DFT results

| Crystal | Symmetry | Case | Method | Substitution energy [eV] |
|---|---|---|---|---|
| AgGa2Se4 | P-42m | Au substituting for Ag, 1 in 4 | DFT-PBEsol | 0.25 |